DFT results

MoNb2O8 (Cmm2), no spin
functional: r²SCAN+rVV10
heat of formation: -2.6 eV per atom

Cr2O16RbTlV6 (P1)
functional: r²SCAN+U
heat of formation: -2.4 eV per atom

AuMgZn (P4/nmm)
functional: DFT-r2SCAN
heat of formation: -0.4 eV per atom

O6Sn3W (C2/m)
functional: DFT-HSE06
heat of formation: -1.6 eV per atom

CsF4H2KMg2 (I4/mmm)
functional: r²SCAN+rVV10
heat of formation: -2.5 eV per atom

Al2Se4Si7Zn3 (P-4m2)
functional: DFT-r2SCAN
heat of formation: -0.4 eV per atom

IrLiSnZr (F-43m)
functional: r²SCAN+rVV10
heat of formation: -0.9 eV per atom

KZn2ScO4 (R-3m)
functional: DFT-r2SCAN
heat of formation: -2.3 eV per atom

HgO5Ti2 (P-1)
functional: r²SCANh
heat of formation: -2.6 eV per atom

Ti3AlO (Cmcm)
functional: DFT-r2SCAN
heat of formation: -1.4 eV per atom

ordered CdSe0.75S0.25 (P-43m)
functional: DFT-r2SCAN
heat of formation: -0.8 eV per atom

La6Ag3ZnIn3Se16 (R3c)
functional: r²SCANh
heat of formation: -1.5 eV per atom